Computed values

Task: estimate the PBE result for a P substitutional on N (P<sub>N</sub>) (site 2 of 6) in monoclinic Ga<sub>4</sub>ScAlN<sub>6</sub> (Cm) (1 in 18).
Answer: calculated maximum bandgap in the neighbourhood of the Fermi energy 1.661 eV and calculated energy gap between occupied and unoccupied states 1.661 eV

Task: estimate the HSE06@PBE result for a neutral S vacancy (V<sub>S</sub>) in alpha-MgSO<sub>4</sub> (36-atom cell).
Answer: calculated maximum bandgap in the neighbourhood of the Fermi energy 6.151 eV and calculated energy gap between occupied and unoccupied states 6.151 eV

Task: estimate the HSE03 result for a P substitutional on S (P<sub>S</sub>) in a sheet of ordered GeS<sub>0.25</sub>Se<sub>0.75</sub> (1 in 4).
Answer: calculated maximum bandgap in the neighbourhood of the Fermi energy 0.923 eV, calculated energy gap between occupied and unoccupied states 0.000 eV and largest local magnetic moment (spin contribution) 0.077 Bohr magnetons

Q: What does r²SCAN give for neutral Li in an interstitial position (Li<sub>i</sub>) in hexagonal ordered Si<sub>0.5</sub>Ge<sub>0.5</sub> (P6<sub>3</sub>mc) (32-atom cell)?
A: The calculated maximum bandgap in the neighbourhood of the Fermi energy is 0.503 eV and the calculated energy gap between occupied and unoccupied states is 0.000 eV.
When Si0.5Ge0.5 (alloy, amorphous) is measured, the optical gap is 1.43 eV (film, hydrogenated a-Si,Ge:H, about 50 at.% Ge, magnetron sputtered, Tauc plot).